{"formula": "Ag2Co2AlGaO6", "sg": "Pmm2", "case": "+2.4% biaxial strain in the (001) plane", "xc": "CHGNet 0.3.0 (machine-learned potential)", "remark": "not the ground state; doubtful: it relaxed to a cell whose proportions differ from the given one's by over 8%", "strain-induced change in total energy [meV/atom]": 7.420, "mean in-plane stress σ∥ (positive = tensile) [GPa]": 3.960}
{"formula": "TiCoCuAl", "sg": "P4mm", "xc": "PET-OMat-S (machine-learned potential)", "lowest Γ-point phonon frequency excluding acoustic modes (imaginary reported as negative) [cm⁻¹]": 142.7}
{"formula": "SnGeSi", "sg": "P3m1", "case": "ε_[0001] = +2.4%, uniaxial", "xc": "r2SCAN", "electronic DOS in a window of about ±0.2 eV centered on the Fermi energy [states/eV per atom]": 0.022, "strain-induced change in total energy [meV/atom]": 5.800, "uniaxial stress σ (positive in tension) [GPa]": 3.058}
{"formula": "Ti3MoSi8", "sg": "Amm2", "xc": "PBE", "remark": "doubtful: it includes the strain energy of another functional's geometry", "formation energy per atom [eV atom⁻¹]": -0.45}
{"formula": "Cd2SbTaAs4", "sg": "Pmm2", "xc": "MACE-MPA-0 (machine-learned potential)", "volume [Å³/atom]": 28.7}
{"formula": "YTi4Cu3O12", "sg": "Im-3", "case": "ε_[111] = -0.8%, uniaxial", "xc": "CHGNet 0.3.0 (machine-learned potential)", "strain-induced change in total energy [meV/atom]": 0.343, "uniaxial stress σ (positive in tension) [GPa]": -1.392}
{"formula": "MgBeO2", "sg": "P3m1", "case": "+1.5% [1-100] uniaxial strain, lateral dimensions fixed", "xc": "GW (G0W0@PBE)", "theoretical Eg^dir [eV]": 6.877}
{"formula": "Zn2SnSiO6", "sg": "R3", "xc": "PBEsol", "hole effective mass (harmonic mean over directions) [m₀]": 2.454}
{"formula": "MgSnO2", "sg": "P4mm", "xc": "LDA", "remark": "doubtful: it includes the strain energy of another functional's geometry", "formation energy per atom [eV atom⁻¹]": -2.02}
{"formula": "CePtIn", "sg": "P-62m", "case": "under biaxial strain of +1% in the (0001) plane", "xc": "PET-OMat-S (machine-learned potential)", "strain-induced change in total energy [meV/atom]": 1.294, "mean in-plane stress σ∥ (positive = tensile) [GPa]": 0.918}
{"formula": "Sn2Si4C5Ge", "sg": "Pm", "case": "ε_[100] = +1%, uniaxial", "xc": "PBE", "cell length a [angstrom]": 5.965, "b lattice parameter [angstrom]": 3.321, "c [angstrom]": 8.455, "density ρ [g/cm^3]": 4.784, "average distance from each atom to its closest neighbor [angstrom]": 1.979, "shortest C–neighbor distance in the first coordination shell [angstrom]": 1.882}
{"formula": "YSc4InN6", "sg": "Cm", "xc": "PET-OMat-S (machine-learned potential)", "remark": "without LO-TO splitting", "ω_max(Γ) [cm⁻¹]": 620}
{"formula": "CdSnAsBi", "sg": "R3m", "xc": "PET-OMAD-S (machine-learned potential)", "formation energy per atom [eV atom⁻¹]": 0.01}
{"formula": "BiSbTe3", "sg": "Cc", "xc": "PBE", "remark": "doubtful: the gap is so narrow that the bands may be inverted", "hole effective mass (harmonic mean over directions) [m₀]": 0.573, "observed": "BiSbTe3 (R-3m): hole mass 0.14 m_e (single crystal, cyclotron mass, p-type metallic sample, Shubnikov-de Haas oscillations)"}
{"formula": "Ge2CO6", "sg": "C222", "xc": "r2SCAN", "volume [Å³/atom]": 13.0}
{"formula": "HfMoNbS6", "sg": "P3m1", "xc": "LDA", "electronic DOS in a window of about ±0.2 eV centered on the Fermi energy [states/eV per atom]": 0.404}